Simulation summary

C8H20ClLiO8 in C2/c
functional: r2SCAN+rVV10
calculated band gap: 6.29 eV